DFT results

1. TaN(001)/amorphous Al₂O₃/TaN(001) with an excess of 4.8 O atoms nm⁻², Ta atom (bonded to 5 N at 2.05 to 2.18 Å; 2.2 Å from the defect's centre; in the electrode's outer plane) at an O vacancy (2.0 Å into the amorphous Al2O3 from the electrode's outer plane) in a stack: r²SCAN ΔSCF (remark: atoms' shifts narrowly missed their lab check; one small model of the interface; the stack has a lower, rebuilt form; includes a wider rearrangement of the stack) Ta 4f BE shift vs. TaF₅(g) (solid from EF, gas from E_vac) -11.37 eV, shift in the tantalum 4f binding energy from its average in the interior of the electrode in the structure without the defect 0.37 eV
2. TaC(001)/m-HfO₂(001)/TaC(001) stack, Ta atom (bonded to 5 C at 2.15 to 2.29 Å; 2.4 Å from the defect's centre; 4.4 Å into the electrode from the electrode's outer plane) at a C vacancy (4.4 Å into the electrode from the electrode's outer plane) in a stack: r²SCAN ΔSCF (remark: atoms' shifts narrowly missed their lab check; one small model of the interface; the stack has a lower, rebuilt form) Ta 4f BE shift vs. TaF₅(g) (solid from EF, gas from E_vac) -12.25 eV, shift in the tantalum 4f binding energy from its average in the interior of the electrode in the structure without the defect -0.27 eV